Within DFT-r2SCAN, ErNi₄P₂ in P4₂/mnm, no. 136 is found to have a mean atomic volume of 12.5 Å³/atom.
HfRu₁₅ in P6̄m2, no. 187 (spin-paired calculation) was studied in DFT-r2SCAN, where its mean atomic volume equals 13.9 Å³/atom.
GdPtAl₂ in Cmcm, no. 63 was studied in DFT-r2SCAN, where its mean atomic volume equals 19.4 Å³/atom.
Within DFT-r2SCAN, Mo₃Pd₁₃ in Amm2, no. 38 is found to have a mean atomic volume of 14.9 Å³/atom.